Compound  Symmetry  Method  Net magnetic moment [μB per atom]
LiB₂C₅N  Pnma, orthorhombic  SCAN  0.0